DFT results

r2SCAN run on orthorhombic MgMn6Ga2Sn4 intermetallic in No. 38 finished: density = 6.96 g/cm³, energy of cohesion = 3.17 eV/atom, electronic DOS g(E_F) = 0.513 per eV per atom
r2SCAN+U run on orthorhombic lithium calcium vanadium oxide (LiCaVO4) in No. 63 finished: density = 3.02 g/cm³, energy above the convex hull of competing phases = 2 meV atom⁻¹
LDA run on hexagonal lithium niobium oxide (Li3NbO4) in No. 194 finished: density = 3.72 g/cm³
r2SCAN+rVV10 run on Pd2SeS3 in Cc finished: density = 5.21 g/cm³, energy above the convex hull of competing phases = 32 meV atom⁻¹, energy of cohesion = 3.78 eV/atom
PBE run on cubic WOs intermetallic in No. 221 finished: density = 20.13 g/cm³, energy above the convex hull of competing phases = 465 meV atom⁻¹, energy of cohesion = 7.97 eV/atom, electronic DOS g(E_F) = 1.46 per eV per atom
HSE06 run on cubic Ba1 Bi1 Cs1 O6 Po1 in No. 216 finished: density = 7.88 g/cm³
r2SCAN run on tetragonal uranium boride (UB4) in No. 127 finished: density = 9.25 g/cm³, energy above the convex hull of competing phases = -111 meV atom⁻¹, energy of cohesion = 6.61 eV/atom, electronic DOS g(E_F) = 0.11 per eV per atom; vs experimental value: density 9.38 g/cm³ (tetragonal, theoretical density), cohesive energy 6.36 eV per atom (tetragonal, atomization energy from thermochemical data at 298 K)
r2SCAN run on hexagonal vanadium chromium phosphide (VCrP) in No. 189 finished: density = 6.27 g/cm³, energy above the convex hull of competing phases = 17 meV atom⁻¹, energy of cohesion = 4.48 eV/atom, electronic DOS g(E_F) = 0.66 per eV per atom
r2SCAN+U run on monoclinic copper manganese fluoride (CuMnF4) in No. 12 finished: density = 4.38 g/cm³
r2SCAN run on rhombohedral yttrium niobium nitride (YNb3N4) in No. 166 finished: density = 7.67 g/cm³, energy above the convex hull of competing phases = 165 meV atom⁻¹, energy of cohesion = 6.65 eV/atom, electronic DOS g(E_F) = 0.36 per eV per atom
r2SCAN+rVV10 run on cubic potassium calcium arsenide (KCaAs) in No. 216 finished: density = 2.63 g/cm³, energy above the convex hull of competing phases = 170 meV atom⁻¹, energy of cohesion = 2.93 eV/atom
r2SCAN run on rhombohedral titanium iron cobalt germanide (TiFeCoGe) in No. 166 finished: density = 8.00 g/cm³, energy above the convex hull of competing phases = 74 meV atom⁻¹, energy of cohesion = 4.87 eV/atom, electronic DOS g(E_F) = 0.29 per eV per atom
r2SCAN run on HgZnTe2 in P-4m2 finished: density = 6.80 g/cm³, energy above the convex hull of competing phases = 13 meV atom⁻¹, energy of cohesion = 1.99 eV/atom
r2SCAN run on orthorhombic rhodium boride (Rh4B) in No. 63 finished: density = 11.33 g/cm³, energy above the convex hull of competing phases = 64 meV atom⁻¹, energy of cohesion = 5.71 eV/atom, electronic DOS g(E_F) = 1.18 per eV per atom
r2SCAN run on hexagonal scandium nickel silicide (ScNiSi) in No. 189 finished: density = 5.04 g/cm³, energy of cohesion = 5.25 eV/atom, electronic DOS g(E_F) = 0.338 per eV per atom
r2SCAN run on trigonal zirconium aluminum carbide (ZrAl4C4) in No. 164 finished: density = 3.86 g/cm³, energy above the convex hull of competing phases = 19 meV atom⁻¹, energy of cohesion = 6.00 eV/atom, electronic DOS g(E_F) = 0.08 per eV per atom
PBE run on MnNiRh3Ga3 in R-3m finished: density = 9.62 g/cm³, energy of cohesion = 4.72 eV/atom, electronic DOS g(E_F) = 0.44 per eV per atom
r2SCAN run on RbScSiO4 in R-3 finished: density = 3.35 g/cm³, energy above the convex hull of competing phases = 54 meV atom⁻¹, energy of cohesion = 6.05 eV/atom
r2SCAN run on orthorhombic magnesium cobalt boride (Mg3Co5B2) in No. 55 finished: density = 5.60 g/cm³, energy of cohesion = 4.16 eV/atom, electronic DOS g(E_F) = 0.379 per eV per atom
r2SCAN run on orthorhombic yttrium scandium germanide (YScGe) in No. 62, no spin finished: density = 4.95 g/cm³, energy of cohesion = 4.81 eV/atom, electronic DOS g(E_F) = 1.07 per eV per atom
r2SCAN run on Sr2LaOsO6 in Pc finished: density = 6.80 g/cm³, energy of cohesion = 5.92 eV/atom
r2SCAN run on hexagonal HoMnO3 in No. 185 finished: density = 7.31 g/cm³, energy above the convex hull of competing phases = -36 meV atom⁻¹
r2SCAN run on TiP2 in Pnma, no spin finished: density = 4.28 g/cm³, energy of cohesion = 4.70 eV/atom, electronic DOS g(E_F) = 0.20 per eV per atom; vs experimental value: TiP2 (phase not stated): density 4.272 g/cm³ (X-ray)
r2SCAN run on CeCo2Al6 in Pmma finished: density = 4.72 g/cm³, energy of cohesion = 4.19 eV/atom, electronic DOS g(E_F) = 0.66 per eV per atom
r2SCAN+rVV10 run on TlIO3 in R3m finished: density = 7.08 g/cm³, energy above the convex hull of competing phases = -3 meV atom⁻¹, energy of cohesion = 3.08 eV/atom; vs experimental value: density 6.8 g/cm³ (trigonal)
r2SCAN run on orthorhombic molybdenum iron phosphide (MoFeP) in No. 62 finished: density = 8.48 g/cm³, energy above the convex hull of competing phases = 16 meV atom⁻¹, energy of cohesion = 5.02 eV/atom, electronic DOS g(E_F) = 0.37 per eV per atom
r2SCAN run on orthorhombic barium rhodium copper arsenide (Ba2RhCuAs2) in No. 59 finished: density = 6.49 g/cm³, energy of cohesion = 4.08 eV/atom, electronic DOS g(E_F) = 0.54 per eV per atom
r2SCAN run on YGa(BO3)2 in R-3 finished: density = 4.53 g/cm³, energy above the convex hull of competing phases = 11 meV atom⁻¹, energy of cohesion = 6.49 eV/atom
r2SCAN run on LuAcO3 in Pnma finished: density = 9.75 g/cm³, energy above the convex hull of competing phases = -40 meV atom⁻¹, energy of cohesion = 7.05 eV/atom
r2SCAN+rVV10 run on ilmenite (FeTiO3) finished: density = 4.95 g/cm³, energy above the convex hull of competing phases = 23 meV atom⁻¹, energy of cohesion = 6.27 eV/atom; vs experimental value: density 4.72 g/cm³
r2SCAN run on CaPd3Al2 in P6/mmm finished: density = 6.45 g/cm³, energy of cohesion = 4.47 eV/atom, electronic DOS g(E_F) = 0.23 per eV per atom
r2SCAN+U run on triclinic chromium titanium oxide (Cr2TiO5) in No. 2 finished: density = 4.71 g/cm³, energy above the convex hull of competing phases = 9 meV atom⁻¹